1. Sc$_3$Pd$_2$Hg in P4/mmm: BEEF-vdW volume 19.7 Å³ per atom
2. CrMn$_3$Ni$_2$ in Amm2, ε$_{biax}$ = +2.4% in the (001) plane: r2SCAN+rVV10 theoretical band gap 0.00 eV
3. MgZrIrIn in F-43m: HSE06 hybrid DFT mean electron mass 0.92 electron masses
4. Ta$_2$W$_5$ in R-3m: PET-MAD-S 1.6 (machine-learned potential) volume 16.5 Å³ per atom